* Ag3 Hg2 Zr3 (space group #25): PET-MAD-S 1.6 (machine-learned potential) heat of formation -0.01 eV/atom
* Ge2 Si2 Ti3 Zr1 (space group #6): revPBE atomic volume 16.7 Å³ per atom